First-principles data

GdZr7O15F (space group P1) (temperature: 1000) was studied in PET-OMat corrected by r²SCAN, where its difference between the largest and the smallest expansion along the cell's axes, from 300 K to 1000 K, in dynamics under a potential corrected by DFT equals 15.0 10⁻⁶/K.